{"compound": "orthorhombic Mg₂N₃P", "space_group": "Cmc2₁, no. 36", "system": "at 600 kelvin", "method": "r2SCAN", "frequency below which heat is carried (50%) [cm-1]": 113, "frequency below which heat is carried (90%) [cm-1]": 321}